DFT results

When a N interstitial in trigonal calcium magnesium nitride (P-3m1) (at the allowed chemical potentials that minimize its formation energy) is calculated with r2SCAN with HSE06 band edges, the E$_{form}$ (E$_F$ at midgap) is 3.25 eV.

When substitutional Co on the Cd site in zinc-blende cadmium telluride (at the allowed chemical potentials that minimize its formation energy) is calculated with r2SCAN+rVV10 with HSE06 band edges, the E$_{form}$ (E$_F$ at midgap) is 0.49 eV.

We ran r2SCAN+rVV10 with HSE06 band edges on substitutional Nd on the Cd site in monoclinic Ag$_2$CdSnSeS$_3$ (Cm) (at the allowed chemical potentials that minimize its formation energy) and found that its E$_{form}$ (E$_F$ at midgap) is 1.30 eV.

When a Ge interstitial in tetragonal Ga$_2$GeTe (I-42d) (at the allowed chemical potentials that minimize its formation energy) is calculated with r2SCAN+rVV10 with HSE06 band edges (remark: further charges may be stable), the E$_{form}$ (E$_F$ at midgap) is 3.01 eV.

We ran r2SCAN with HSE06 band edges on Co on Cu's site in YCuW2O8 (P-1) (in the growth that favours it most) (remark: further charges may be stable) and found that its E$_{form}$ (E$_F$ at midgap) is 1.32 eV.

When a H interstitial defect in monoclinic silver zinc phosphate (P2$_1$/c) (at the allowed chemical potentials that minimize its formation energy) is calculated with r2SCAN with HSE06 band edges, the E$_{form}$ (E$_F$ at midgap) is 1.19 eV.

When Ga on Lu's site in Lu3Ga5O12 (Ia-3d) (in the growth that favours it most) is calculated with r2SCAN with HSE06 band edges (remark: further charges may be stable), the E$_{form}$ (E$_F$ at midgap) is 1.75 eV.

We ran r2SCAN with HSE06 band edges on a Ba-on-K antisite defect in monoclinic KBaYSi$_2$O$_7$ (P2$_1$/c) (at the allowed chemical potentials that minimize its formation energy) (remark: further charges may be stable) and found that its E$_{form}$ (E$_F$ at midgap) is -0.95 eV.

We ran r2SCAN with HSE06 band edges on substitutional Mg on the Tb site in tetragonal TbBi$_2$O$_4$Br (P4/mmm) (at the allowed chemical potentials that minimize its formation energy) (remark: further charges may be stable) and found that its E$_{form}$ (E$_F$ at midgap) is 1.33 eV.

When the Se vacancy in monoclinic RuAsSe (P2$_1$) (2a site, fractional coordinates 0.35, 0.88, 0.88, growth limit where the defect forms most readily) is calculated with r2SCAN with HSE06 band edges (remark: further charges may be stable), the E$_{form}$ (E$_F$ at midgap) is 2.43 eV.

We ran r2SCAN+rVV10 with HSE06 band edges on substitutional Li on the Hg site in orthorhombic HgZnSe$_2$ (Pna2$_1$) (at the allowed chemical potentials that minimize its formation energy) and found that its E$_{form}$ (E$_F$ at midgap) is 0.18 eV.

When substitutional Eu on the Sr site in trigonal BaSr$_2$MgSi$_2$O$_8$ (P-3m1) (at the allowed chemical potentials that minimize its formation energy) is calculated with r2SCAN with HSE06 band edges (remark: Its formation energy is below zero at every Fermi level, so either the crystal takes up this defect in bulk, or a competing phase that would limit it isn't listed), the E$_{form}$ (E$_F$ at midgap) is -0.17 eV.

We ran r2SCAN with HSE06 band edges on an Y interstitial in γ-yttrium disilicate (P2$_1$/c) (at the allowed chemical potentials that minimize its formation energy) (remark: further charges may be stable) and found that its E$_{form}$ (E$_F$ at midgap) is 2.12 eV.

When substitutional La on the Ca site in orthorhombic Ca$_4$(CN$_2$)N$_2$ (Pnma) (4c site at fractional coordinates (0.14, 0.25, 0.76), growth optimized for forming this defect) is calculated with r2SCAN with HSE06 band edges, the E$_{form}$ (E$_F$ at midgap) is -0.18 eV.

We ran r2SCAN with HSE06 band edges on Mg on La's site in LaV3O9 (P21/m) (in the growth that favours it most) (remark: further charges may be stable) and found that its E$_{form}$ (E$_F$ at midgap) is 2.17 eV.

We ran r2SCAN with HSE06 band edges on substitutional N on the S site in tetragonal Ag$_2$MgSiS$_4$ (I-4) (at the allowed chemical potentials that minimize its formation energy) (remark: further charges may be stable) and found that its E$_{form}$ (E$_F$ at midgap) is 2.33 eV.

When a Se-on-S antisite defect in orthorhombic Cu$_2$SiSeS$_2$ (Imm2) (at the allowed chemical potentials that minimize its formation energy) is calculated with r2SCAN with HSE06 band edges, the E$_{form}$ (E$_F$ at midgap) is 0.12 eV.

When interstitial H in kesterite Ag2ZnGeS4 (I-4) (in the growth that favours it most) is calculated with r2SCAN with HSE06 band edges, the E$_{form}$ (E$_F$ at midgap) is 1.43 eV.

We ran r2SCAN with HSE06 band edges on a Ge interstitial in calcium metagermanate wollastonite (at the allowed chemical potentials that minimize its formation energy) (remark: further charges may be stable) and found that its E$_{form}$ (E$_F$ at midgap) is 0.85 eV.

When Co on Ca's site in Ba2CaBi2 (Cmc21) (in the growth that favours it most) is calculated with r2SCAN+rVV10 with HSE06 band edges, the E$_{form}$ (E$_F$ at midgap) is 2.23 eV.

When substitutional Zr on the Ga site in ZB gallium arsenide (at the allowed chemical potentials that minimize its formation energy) is calculated with r2SCAN with HSE06 band edges, the E$_{form}$ (E$_F$ at midgap) is 2.26 eV.

We ran r2SCAN+rVV10 with HSE06 band edges on a Cd-on-Te antisite defect in tetragonal MgCd$_3$Te$_4$ (I-42m) (at the allowed chemical potentials that minimize its formation energy) (remark: further charges may be stable) and found that its E$_{form}$ (E$_F$ at midgap) is 2.27 eV.

We ran r2SCAN with HSE06 band edges on S vacancy in NdSF (P4/nmm) (in the growth that favours it most) (remark: further charges may be stable) and found that its E$_{form}$ (E$_F$ at midgap) is -1.04 eV.

When the N vacancy in rhombohedral barium nitride hydride (R-3m) (at the allowed chemical potentials that minimize its formation energy) is calculated with r2SCAN with HSE06 band edges (remark: further charges may be stable), the E$_{form}$ (E$_F$ at midgap) is -0.55 eV.

We ran r2SCAN with HSE06 band edges on Cl on O's site in HfGeO4 (I41/a) (in the growth that favours it most) and found that its E$_{form}$ (E$_F$ at midgap) is 2.52 eV.

When a Ge-on-Mg antisite defect in orthorhombic magnesium germanium nitride (Pna2$_1$) (at the allowed chemical potentials that minimize its formation energy) is calculated with r2SCAN with HSE06 band edges (remark: further charges may be stable), the E$_{form}$ (E$_F$ at midgap) is 1.84 eV.

When the F vacancy in triclinic Te$_2$O$_3$F$_2$ (P-1) (Wyckoff position 2i (0.39, 0.8, 0.52), at the chemical potential limit that most favours the defect) is calculated with r2SCAN+rVV10 with HSE06 band edges (remark: further charges may be stable), the E$_{form}$ (E$_F$ at midgap) is 0.72 eV.

We ran r2SCAN+rVV10 with HSE06 band edges on a H interstitial defect in wurtzite magnesium telluride (at the allowed chemical potentials that minimize its formation energy) and found that its E$_{form}$ (E$_F$ at midgap) is 1.88 eV.

We ran r2SCAN with HSE06 band edges on substitutional Mg on the Al site in orthorhombic GaAl$_3$N$_4$ (Pmn2$_1$) (Wyckoff site 4b, x = 0.25, y = 0.33, z = 0.5, growth conditions minimizing the defect formation energy) (remark: further charges may be stable) and found that its E$_{form}$ (E$_F$ at midgap) is 0.66 eV.

When substitutional F on the O site in tetragonal lanthanum copper oxysulfide (P4/nmm) (at the allowed chemical potentials that minimize its formation energy) is calculated with r2SCAN with HSE06 band edges, the E$_{form}$ (E$_F$ at midgap) is 0.70 eV.

We ran r2SCAN with HSE06 band edges on substitutional Tb on the In site in cubic spinel zinc indate (at the allowed chemical potentials that minimize its formation energy) and found that its E$_{form}$ (E$_F$ at midgap) is 0.76 eV.

We ran r2SCAN with HSE06 band edges on the Sr vacancy in monoclinic SrMgP$_3$O$_2$N$_5$ (P2$_1$/c) (at the allowed chemical potentials that minimize its formation energy) and found that its E$_{form}$ (E$_F$ at midgap) is 1.58 eV.